GGA-PBEsol predicts that TiSiO4 [Cmmm] (+0.75% biaxial strain in the (001) plane) has a minimum optical phonon frequency ω$_{min}$ at the Γ point (imaginary modes negative) of 61.22 cm-1.
DFT-LDA gives GaAlN2 [R3m] a minimum optical phonon frequency ω$_{min}$ at the Γ point (imaginary modes negative) of 180.4 cm-1.